Calculated properties

LDA predicts that trigonal Sn<sub>3</sub>S<sub>5</sub>Te [P31m, no. 157] (remark: doubtful) has a reciprocal of the direction-averaged inverse hole effective mass of 0.716 m0.
r2SCAN+D3(BJ) predicts that Li2Ba2PAs [P-6m2] has a reciprocal of the direction-averaged inverse hole effective mass of 0.354 m0.
rev-vdW-DF2 predicts that orthorhombic AgKRbSb [Ama2, no. 40] (remark: doubtful) has a reciprocal of the direction-averaged inverse hole effective mass of 1.704 m0.
PBEsol gives orthorhombic ordered Sc<sub>0.625</sub>In<sub>0.375</sub>N [Immm, no. 71] a reciprocal of the direction-averaged inverse hole effective mass of 0.959 m0, a VRH shear modulus G of 128.1 GPa, a Young's modulus (Voigt–Reuss–Hill average) of 316.2 GPa, a ν<sub>VRH</sub> of 0.234 and a longitudinal wave speed c<sub>L</sub> in a polycrystal of 7.817 km/s.
r²SCAN predicts that trigonal SnZr<sub>2</sub>Pb<sub>3</sub>O<sub>9</sub> [P3m1, no. 156] has a reciprocal of the direction-averaged inverse hole effective mass of 0.961 m0.
rSCAN gives trigonal IrNaSe<sub>2</sub> [P-3m1, no. 164] a reciprocal of the direction-averaged inverse hole effective mass of 0.968 m0.
LDA gives rhombohedral In<sub>3</sub>ScSe<sub>6</sub> [R3m, no. 160] (remark: doubtful: the gap is so narrow that the bands may be inverted) a reciprocal of the direction-averaged inverse hole effective mass of 0.589 m0.
HISS gives trigonal ZnSrO<sub>2</sub> [P3<sub>1</sub>21, no. 152] a reciprocal of the direction-averaged inverse hole effective mass of 2.280 m0, a VRH shear modulus G of 36.56 GPa, a Young's modulus (Voigt–Reuss–Hill average) of 98.54 GPa, a C11 of 164.1 GPa, a C12 of 97.84 GPa and a C13 of 76.40 GPa.
optB88-vdW predicts that orthorhombic ordered Sn<sub>0.5</sub>Ge<sub>0.5</sub>Se<sub>0.5</sub>Te<sub>0.5</sub> [Pmc2<sub>1</sub>, no. 26] has a reciprocal of the direction-averaged inverse hole effective mass of 0.693 m0, a VRH shear modulus G of 13.07 GPa, a Young's modulus (Voigt–Reuss–Hill average) of 32.79 GPa and a ν<sub>VRH</sub> of 0.255.
N12 predicts that Cs2SeS2 [Cmc21] has a reciprocal of the direction-averaged inverse hole effective mass of 3.123 m0.
HLE17 predicts that tetragonal Cd<sub>2</sub>GeTe<sub>4</sub> [I-4, no. 82] has a reciprocal of the direction-averaged inverse hole effective mass of 0.301 m0.
r²SCAN gives Sr2LaTaO6 [C2/m] a reciprocal of the direction-averaged inverse hole effective mass of 3.226 m0.
LDA gives monoclinic BiSbS<sub>2</sub>Te [Cm, no. 8] (remark: doubtful) a reciprocal of the direction-averaged inverse hole effective mass of 0.205 m0.
LDA gives hexagonal ordered Rb<sub>2</sub>NaP<sub>0.5</sub>As<sub>0.5</sub> [P-6m2, no. 187] (remark: doubtful: the gap is so narrow that the bands may be inverted) a reciprocal of the direction-averaged inverse hole effective mass of 0.868 m0.
LDA predicts that triclinic ordered LiSnBr<sub>0.5</sub>Cl<sub>2.5</sub> [P1, no. 1] (remark: doubtful) has a reciprocal of the direction-averaged inverse hole effective mass of 1.829 m0.
r²SCAN predicts that ScAlO3 [Pm-3m] has a reciprocal of the direction-averaged inverse hole effective mass of 0.660 m0.
PBEsol predicts that triclinic V<sub>3</sub>Nb<sub>3</sub>Hf<sub>2</sub>S<sub>12</sub> [P1, no. 1] (remark: doubtful) has a reciprocal of the direction-averaged inverse hole effective mass of 1.795 m0.
PBEsol predicts that rhombohedral InSc<sub>3</sub>Zn<sub>2</sub>O<sub>8</sub> [R-3m, no. 166] (remark: doubtful) has a reciprocal of the direction-averaged inverse hole effective mass of 1.625 m0.
r²SCAN gives rhombohedral NaNCO [R3m, no. 160] (at 7.5 GPa) a reciprocal of the direction-averaged inverse hole effective mass of 1.880 m0.
r²SCAN gives Na3Tl2Br5 [C2/m] a reciprocal of the direction-averaged inverse hole effective mass of 1.002 m0.
LDA gives hexagonal Mg<sub>6</sub>Se<sub>5</sub>S [P-62m, no. 189] a reciprocal of the direction-averaged inverse hole effective mass of 0.419 m0.
PBEsol+U predicts that monoclinic H<sub>4</sub>FeO<sub>2</sub>Br<sub>2</sub> [C2/m, no. 12] has a reciprocal of the direction-averaged inverse hole effective mass of 2.936 m0 and a highest spin moment of any atom of 3.697 Bohr magnetons.
r²SCAN gives SrLuAgSe3 [C2/m] a reciprocal of the direction-averaged inverse hole effective mass of 0.393 m0 and a highest Γ-point phonon frequency of the simulation cell of 189.4 cm⁻¹.
r²SCAN gives tetragonal Rb<sub>2</sub>AsI<sub>5</sub> [I4mm, no. 107] a reciprocal of the direction-averaged inverse hole effective mass of 1.397 m0.
LDA predicts that cubic TlPtHfLi [F-43m, no. 216] has a reciprocal of the direction-averaged inverse hole effective mass of 0.504 m0.
rev-vdW-DF2 predicts that Sn2Ge2SSe3 [Pm] has a reciprocal of the direction-averaged inverse hole effective mass of 0.403 m0, a VRH shear modulus G of 16.96 GPa, a Young's modulus (Voigt–Reuss–Hill average) of 42.45 GPa and a ν<sub>VRH</sub> of 0.252.
r²SCAN gives triclinic AlAg<sub>2</sub>BTe<sub>3</sub>Se [P1, no. 1] a reciprocal of the direction-averaged inverse hole effective mass of 0.275 m0, a VRH shear modulus G of 20.12 GPa, a Young's modulus (Voigt–Reuss–Hill average) of 53.83 GPa, a highest Γ-point phonon frequency of the simulation cell of 513.3 cm⁻¹, an Ag<sub>2</sub>AlBSe<sub>4</sub>–Ag<sub>2</sub>AlBTe<sub>4</sub> mixing energy (I-4 endmembers as reference) of 9.703 meV per atom and a ν<sub>VRH</sub> of 0.338.
LDA+U predicts that trigonal SnTi<sub>2</sub>Ba<sub>3</sub>O<sub>9</sub> [P-3m1, no. 164] (remark: doubtful) has a reciprocal of the direction-averaged inverse hole effective mass of 1.094 m0.
r²SCAN gives rhombohedral ordered Mg<sub>0.2</sub>Cd<sub>0.4</sub>Zn<sub>0.4</sub>Se [R3m, no. 160] a reciprocal of the direction-averaged inverse hole effective mass of 0.373 m0.
rMGGAC gives orthorhombic GaAlPBi [Pmm2, no. 25] a reciprocal of the direction-averaged inverse hole effective mass of 0.161 m0.
r²SCAN predicts that orthorhombic Ga<sub>2</sub>SSe<sub>2</sub> [Imm2, no. 44] has a reciprocal of the direction-averaged inverse hole effective mass of 1.121 m0, a VRH shear modulus G of 22.49 GPa, a Young's modulus (Voigt–Reuss–Hill average) of 55.24 GPa, a ν<sub>VRH</sub> of 0.228 and a longitudinal wave speed c<sub>L</sub> in a polycrystal of 3.763 km/s.
HLE16 gives rhombohedral AuBa<sub>2</sub>N [R-3m, no. 166] (remark: doubtful) a reciprocal of the direction-averaged inverse hole effective mass of 0.772 m0.